Formula; Symmetry; Method; Remark; Result
SrCaCrReO6; F-43m; PET-OMat-S (machine-learned potential); -; highest phonon frequency at q = 0 for the cell used in the calculation 862.0 cm⁻¹
cubic Na3SbSe4; I-43m; r²SCAN; -; highest phonon frequency at q = 0 for the cell used in the calculation 253.8 cm⁻¹
Cs₂PbGeI₂Br₄; I4/mmm, no. 139; PET-OMat-S (machine-learned potential); -; highest phonon frequency at q = 0 for the cell used in the calculation 148.3 cm⁻¹
KAgAlF5; Pmmm; PET-MAD-S 1.6+D3(BJ) (machine-learned potential); -; highest phonon frequency at q = 0 for the cell used in the calculation 653.8 cm⁻¹
CsTlSnCl₆; F4̄3m, no. 216; PET-OMAD-S (machine-learned potential); -; highest phonon frequency at q = 0 for the cell used in the calculation 296.6 cm⁻¹
diamond-cubic Ge; Fd-3m; Tersoff (force field); -; highest phonon frequency at q = 0 for the cell used in the calculation 329.9 cm⁻¹
Ba2SrPbO; P4/mmm; PBE+D3(BJ); -; highest phonon frequency at q = 0 for the cell used in the calculation 216.1 cm⁻¹
zircon-type LuVO4; I41/amd; PBEsol; -; highest phonon frequency at q = 0 for the cell used in the calculation 906.7 cm⁻¹
ordered YSc₁.₅Al₀.₅InN₄; Pmm2, no. 25; PET-OMat-S (machine-learned potential); -; highest phonon frequency at q = 0 for the cell used in the calculation 644.6 cm⁻¹
ordered Si₀.₇₅Ge₀.₂₅; P4̄m2, no. 115; MACE-MPA-0 (machine-learned potential); -; "highest phonon frequency at q = 0 for the cell used in the calculation 397.1 cm⁻¹; mixing energy relative to Ge and Si in the Fd3̄m structure 13.41 meV/atom"
NGO; R3̄c, no. 167; MACE-MPA-0 (machine-learned potential); -; highest phonon frequency at q = 0 for the cell used in the calculation 676.6 cm⁻¹
ScAlB10N12; Imm2; PET-OMAD-S+D3(BJ) (machine-learned potential); -; highest phonon frequency at q = 0 for the cell used in the calculation 1600 cm⁻¹
Y₄AsPS₃; P6̄m2, no. 187; optB88-vdW; -; "highest phonon frequency at q = 0 for the cell used in the calculation 373.2 cm⁻¹; mixing enthalpy with respect to P6̄m2 Y₄P₂S₃ and P6̄m2 Y₄As₂S₃ 7.675 meV/atom"
ordered In₀.₅Al₀.₅P₀.₇₅As₀.₂₅; Cm, no. 8; GFN1-xTB (tight binding); -; highest phonon frequency at q = 0 for the cell used in the calculation 412.6 cm⁻¹
Ta₄Cu₃PtAl₈; Immm, no. 71; EAM (force field); doubtful: it relaxed to a cell whose proportions differ from the given one's by over 8%; highest phonon frequency at q = 0 for the cell used in the calculation 329.3 cm⁻¹
Mg2SnP2; P-4m2; MACE-MPA-0 (machine-learned potential); -; highest phonon frequency at q = 0 for the cell used in the calculation 250.7 cm⁻¹
ordered InSb₀.₂₅As₀.₇₅; P4̄3m, no. 215; PBE; doubtful; highest phonon frequency at q = 0 for the cell used in the calculation 190.3 cm⁻¹
ordered LiTa₀.₅Nb₀.₅O₃; I4mm, no. 107; PBEsol; -; highest phonon frequency at q = 0 for the cell used in the calculation 956.5 cm⁻¹
TiSn₂SiO₈; P3m1, no. 156; SevenNet-l3i5 (machine-learned potential); -; highest phonon frequency at q = 0 for the cell used in the calculation 1023 cm⁻¹
geikielite (MgTiO3); R-3; LDA; -; highest phonon frequency at q = 0 for the cell used in the calculation 718.1 cm⁻¹
ordered NaTa₀.₅Nb₀.₅O₃; C2, no. 5; MACE-MPA-0 (machine-learned potential); -; highest phonon frequency at q = 0 for the cell used in the calculation 723.7 cm⁻¹
LuAP; R3c, no. 161; SevenNet-0 (machine-learned potential); -; highest phonon frequency at q = 0 for the cell used in the calculation 723.8 cm⁻¹
ordered In₀.₅Ga₀.₅As₀.₅P₀.₅; I2₁2₁2₁, no. 24; PBEsol; -; "highest phonon frequency at q = 0 for the cell used in the calculation 335.2 cm⁻¹; mixing enthalpy with respect to P4̄m2 InGaAs₂ and P4̄m2 InGaP₂ 3.294 meV/atom"
titanium orthosilicate; I4̄, no. 82; PBEsol; -; "highest phonon frequency at q = 0 for the cell used in the calculation 1140 cm⁻¹; mixing enthalpy with respect to I4̄2d SiO₂ and I4̄2d TiO₂ 5.167 meV/atom"
ordered Na₀.₇₅Li₀.₂₅F; Pm3̄m, no. 221; PET-MAD-S 1.6 (machine-learned potential); -; highest phonon frequency at q = 0 for the cell used in the calculation 354.2 cm⁻¹
wurtzite aluminum arsenide; P6₃mc, no. 186; PBEsol; -; highest phonon frequency at q = 0 for the cell used in the calculation 357.1 cm⁻¹
Tl₃InS₄; I422, no. 97; PBEsol; -; highest phonon frequency at q = 0 for the cell used in the calculation 295.2 cm⁻¹
AlIn3Sb4; P-43m; PBE; doubtful; highest phonon frequency at q = 0 for the cell used in the calculation 268.9 cm⁻¹
AlInGa2As4; P-42m; r²SCAN; -; "highest phonon frequency at q = 0 for the cell used in the calculation 351.2 cm⁻¹; mixing enthalpy with respect to P4̄3m InGa₃As₄ and P4̄3m Al₃InAs₄ 2.256 meV/atom"
In2HfSiO7; Cm; PBE; -; "highest phonon frequency at q = 0 for the cell used in the calculation 996.4 cm⁻¹; mixing enthalpy with respect to C2/m In₂Hf₂O₇ and C2/m In₂Si₂O₇ 0.823 meV/atom"
ordered Mg₀.₅Zn₀.₅Te; Cm, no. 8; PBEsol; -; highest phonon frequency at q = 0 for the cell used in the calculation 265.4 cm⁻¹
ordered Zn₀.₅Cd₀.₅Te₀.₅Se₀.₅; Pmm2, no. 25; PET-MAD-S 1.6 (machine-learned potential); -; "highest phonon frequency at q = 0 for the cell used in the calculation 186.8 cm⁻¹; mixing enthalpy with respect to P4̄m2 Cd₂TeSe and P4̄m2 Zn₂TeSe 11.44 meV/atom"